Q: What does DFT (PBE) give for LaSbTe [I4/mmm]?
A: The net spin moment is 0.0 μB/atom.

Q: What does DFT (r2SCAN) give for Co9NiH2 [R-3m] (remark: the magnetic order is undecided)?
A: The net spin moment is 1.4 μB/atom.